Calculated properties

With r2SCAN, we obtain for F migration by the interstitial mechanism in Ti2CN in I41/amd (at rest F takes a site of N and pushes that atom out, at the highest saddle for diffusion in three dimensions, F next to 3 Ti and 2 N and 2 C, host N displaced off the lattice sites) a lower F vibrational frequency ħω normal to the jump path in a rigid host lattice of 58 meV and a higher vibrational energy ħω of F perpendicular to the migration path (host atoms fixed) of 62 meV.
Calculations on F at a vacancy trap on the V sublattice of vanadium carbide in Fm3̄m, #225 (F coordinated by 5 V and 10 C, host C displaced from the lattice sites) with r2SCAN (remark: run without spin, though r2SCAN would give the crystal moments) yield a F LVM energy (lowest of 3 modes, fixed host) of 33 meV, a second-lowest of the three local vibrational mode energies of F (host atoms fixed) of 34 meV and a highest vibrational mode energy ħω of F (host atoms fixed) of 40 meV.
With r2SCAN, we obtain for F at a vacancy trap on the Ta sublattice of TiTaN₂ in I4₁/amd, #141 (F with 6 N, 2 Ta and 1 Ti nearest neighbours, one Ti moved onto an Ta site (Ti_Ta antisite)) (remark: the real crystal is probably full of vacancies, unlike this ideal one) a F LVM energy (lowest of 3 modes, fixed host) of 34 meV, a second-lowest of the three local vibrational mode energies of F (host atoms fixed) of 57 meV and a highest vibrational mode energy ħω of F (host atoms fixed) of 61 meV.